First-principles data

Pm-3m RuAl(110) on Pm-3m CsCl(110) by r2SCAN+rVV10 (remark: this method failed a lab check: work of separation) => work of interfacial separation 0.54 J/m^2
α-MoB(001)/tetragonal InGaP₂(112) [zincblende (110)] stack by r2SCAN+rVV10 (remark: this method failed a lab check: work of separation) => work of interfacial separation 2.01 J/m^2
fcc Rh(111)/tetragonal ZrO₂(101) stack by r2SCAN+rVV10 (remark: this method failed a lab check: work of separation) => work of interfacial separation 1.59 J/m^2
orthorhombic ZnSiN₂(010)/cubic Si(110) stack by r2SCAN+rVV10 => work of interfacial separation 2.55 J/m^2, minimum atom–atom distance between film and substrate 1.78 Å, interface dipole potential -0.52 eV
tetragonal MnIr(110)/cubic LaN(100) stack by r2SCAN+rVV10 (remark: this method failed a lab check: work of separation) => work of interfacial separation 2.42 J/m^2
Cu(001) on Ta-terminated CuAl2-structured Ta₂B(001) by r2SCAN+rVV10 => work of separation (WoS) 4.30 J/m^2, effective work of adhesion min(W_sep, 2γ_metal) 4.04 J/m^2, angle of contact 0 deg, interface spacing 2.10 Å
P-3m1 Ti2O(10-10) on P42/mmc PtS(110) by r2SCAN+rVV10 (remark: this method failed a lab check: work of separation) => work of interfacial separation 4.37 J/m^2
Pm-3m HfRu(110) on F-43m SiC(110) by r2SCAN+rVV10 (remark: this method failed a lab check: work of separation) => work of interfacial separation 4.77 J/m^2
hexagonal Zr(0001)/cubic InSb(111)A stack by r2SCAN+rVV10 (remark: this method failed a lab check: work of separation) => work of interfacial separation 2.44 J/m^2
trigonal Ge₂Sb₂Te₅(0001)/stannite Ag₂ZnSnS₄(110) stack by r2SCAN+rVV10 => work of interfacial separation 0.33 J/m^2, minimum atom–atom distance between film and substrate 2.73 Å, interface dipole potential -1.10 eV
tetragonal LaCuOSe(102)/hexagonal K₃Sb(101̄1) stack by r2SCAN+rVV10 => work of interfacial separation 0.60 J/m^2, minimum atom–atom distance between film and substrate 2.65 Å, interface dipole potential 1.23 eV
Nb(110) on α-MoB-structured MoB(112) by r2SCAN+rVV10 (remark: this method failed its lab check) => work of separation (WoS) 4.72 J/m^2, effective work of adhesion min(W_sep, 2γ_metal) 4.72 J/m^2, angle of contact 25 deg